First-principles data

- Hf2ZrCN2 (Pm): SCAN electronic density of states near the Fermi level (within about 0.4 eV) 0.259 states/eV per atom
- Mo3SnTe8 (P-6m2): rev-vdW-DF2 electronic density of states near the Fermi level (within about 0.4 eV) 0.257 states/eV per atom
- WAsI (Pm), -1.5% (001) biaxial strain: rev-vdW-DF2 electronic density of states near the Fermi level (within about 0.4 eV) 0.518 states/eV per atom, strain-induced change in total energy 5.228 meV per atom, mean in-plane stress σ∥ (positive = tensile) -2.369 GPa
- SnSi3 (P3m1), under 1.5 GPa pressure: PBEsol electronic density of states near the Fermi level (within about 0.4 eV) 0.176 states/eV per atom
- L10 MnNi (P4/mmm): r²SCAN (remark: doubtful: it relaxed to a cell whose proportions differ from the given one's by over 8%) electronic density of states near the Fermi level (within about 0.4 eV) 0.560 states/eV per atom, largest atomic spin magnetic moment 3.730 Bohr magnetons
- Mo3ReTe8 (Pmm2): TPSS electronic density of states near the Fermi level (within about 0.4 eV) 0.235 states/eV per atom
- AuAg12In3 (Pmmm), uniaxially strained by +1.6% along [010]: r²SCAN electronic density of states near the Fermi level (within about 0.4 eV) 0.277 states/eV per atom, strain-induced change in total energy 1.090 meV per atom, axial stress under uniaxial loading (tensile positive) 1.225 GPa
- LiMn4O8 (R-3m): MS2 (remark: doubtful) electronic density of states near the Fermi level (within about 0.4 eV) 0.227 states/eV per atom, spin polarization P close to the Fermi level -100 %
- BaH2Cu3V2O10 (C2/m), +2% biaxial strain in the (010) plane: PBEsol electronic density of states near the Fermi level (within about 0.4 eV) 0.410 states/eV per atom, strain-induced change in total energy 4.126 meV per atom, mean in-plane stress σ∥ (positive = tensile) 2.869 GPa
- ZrTi3Si8 (Amm2), uniaxially strained by +1.6% along [010]: LDA electronic density of states near the Fermi level (within about 0.4 eV) 0.314 states/eV per atom
- TaW3Mo2N6 (P3m1), +1.6% (0001) biaxial strain: PBEsol electronic density of states near the Fermi level (within about 0.4 eV) 0.503 states/eV per atom, strain-induced change in total energy 10.69 meV per atom, mean in-plane stress σ∥ (positive = tensile) 10.44 GPa
- Pd5Si6 (C2/c), under 6 GPa pressure: PBEsol electronic density of states near the Fermi level (within about 0.4 eV) 0.304 states/eV per atom
- Ti2NbN3 (Pmmm): PBEsol electronic density of states near the Fermi level (within about 0.4 eV) 0.426 states/eV per atom
- Mn5Se8 (C2/m): PBE electronic density of states near the Fermi level (within about 0.4 eV) 0.487 states/eV per atom, spin polarization P close to the Fermi level 15.66 %, largest atomic spin magnetic moment 4.066 Bohr magnetons
- Fe8Co5Ni3 (P2/m), +1.6% (001) biaxial strain: PBEsol electronic density of states near the Fermi level (within about 0.4 eV) 0.959 states/eV per atom, spin polarization P close to the Fermi level -65.52 %, largest atomic spin magnetic moment 2.786 Bohr magnetons
- TaReS4 (P-3m1), under 6 GPa pressure: WC electronic density of states near the Fermi level (within about 0.4 eV) 0.699 states/eV per atom
- CdMn5Se6 (C2/m), on the lattice of CdMn5Te6: LDA electronic density of states near the Fermi level (within about 0.4 eV) 0.686 states/eV per atom, spin polarization P close to the Fermi level 11.78 %, largest atomic spin magnetic moment 3.937 Bohr magnetons
- AgAlSb4O12 (P2/m): PBEsol electronic density of states near the Fermi level (within about 0.4 eV) 0.066 states/eV per atom
- Si6C4SnGe (P1), +1% (001) biaxial strain: r²SCAN electronic density of states near the Fermi level (within about 0.4 eV) 0.197 states/eV per atom, mean in-plane stress σ∥ (positive = tensile) 2.624 GPa
- Ti3Ta5C4 (P3m1), uniaxially strained by -1.5% along [0001]: r²SCAN (remark: doubtful: the average over energy may be far from the value at the Fermi level itself, and can even change the other way) electronic density of states near the Fermi level (within about 0.4 eV) 0.587 states/eV per atom
- SrMgB8 (Pmn21): PBE electronic density of states near the Fermi level (within about 0.4 eV) 0.029 states/eV per atom
- TaWS2Se2 (P3m1), +1.5% (0001) biaxial strain: r2SCAN+rVV10 electronic density of states near the Fermi level (within about 0.4 eV) 0.325 states/eV per atom
- HfMo2TiO8 (P2/m): PBEsol+U electronic density of states near the Fermi level (within about 0.4 eV) 0.114 states/eV per atom, spin polarization P close to the Fermi level 99.69 %, largest atomic spin magnetic moment 1.771 Bohr magnetons
- HfOs2 Laves phase, +1.5% strain along the [11-20] axis, no transverse cell relaxation: r²SCAN electronic density of states near the Fermi level (within about 0.4 eV) 0.848 states/eV per atom, strain-induced change in total energy 5.192 meV per atom, axial stress under uniaxial loading (tensile positive) 6.466 GPa
- TaTi3Se8 (P-3m1), +3.6% biaxial strain in the (0001) plane: r²SCAN electronic density of states near the Fermi level (within about 0.4 eV) 0.342 states/eV per atom
- TiTa2Co9 (P4/mmm), at 10 GPa: WC electronic density of states near the Fermi level (within about 0.4 eV) 1.052 states/eV per atom
- VSnSe4 (P-3m1), spin-unpolarized: rSCAN electronic density of states near the Fermi level (within about 0.4 eV) 0.556 states/eV per atom
- Ti2MoAlC2 (P63mc): RPBE electronic density of states near the Fermi level (within about 0.4 eV) 0.366 states/eV per atom
- NiTe (nickel monotelluride) (Cmcm): TPSS electronic density of states near the Fermi level (within about 0.4 eV) 0.609 states/eV per atom
- Ta3AlC2 (P63/mmc): PW91 electronic density of states near the Fermi level (within about 0.4 eV) 0.207 states/eV per atom
- Li3Fe3NbO8 (R-3m), uniaxially strained by +1.5% along [0001]: PBE (remark: doubtful) electronic density of states near the Fermi level (within about 0.4 eV) 0.327 states/eV per atom, spin polarization P close to the Fermi level -75.98 %
- Hf3Ti2Ga3 (P63/mcm): revPBE (remark: doubtful: the average over energy may be far from the value at the Fermi level itself, and can even change the other way) electronic density of states near the Fermi level (within about 0.4 eV) 0.861 states/eV per atom